DFT results

At the r2SCAN meta-GGA level, pyrochlore Os₂Hg₂O₇ shows a shear modulus μ of 86 GPa and a modulus of elasticity in tension of 225 GPa.
At the r2SCAN meta-GGA level, hexagonal CuTa₄C₃ in P6₃/mmc, hexagonal shows a shear modulus μ of 109 GPa and a modulus of elasticity in tension of 286 GPa.
At the r2SCAN meta-GGA level, tetragonal GaFeIr₂ in P4₂/mmc, tetragonal shows a shear modulus μ of 89 GPa and a modulus of elasticity in tension of 239 GPa.
According to r2SCAN+U, Na2MnNb2O5 in R3m has a shear modulus μ of 73 GPa and a modulus of elasticity in tension of 189 GPa.
According to r2SCAN meta-GGA, tetragonal ordered Ba₀.₅Ca₀.₅B₂C₂ in P4/mbm, tetragonal has a shear modulus μ of 90 GPa and a modulus of elasticity in tension of 221 GPa.
According to r2SCAN meta-GGA, B20 manganese monosilicide in P2₁3, cubic has a shear modulus μ of 106 GPa and a modulus of elasticity in tension of 268 GPa.
According to r2SCAN meta-GGA, cubic NiAcO₃ in Pm3̄m, cubic has a shear modulus μ of 112 GPa and a modulus of elasticity in tension of 281 GPa.
According to r2SCAN meta-GGA, tetragonal MnGe₂ in I4/mcm, tetragonal has a shear modulus μ of 66 GPa and a modulus of elasticity in tension of 158 GPa.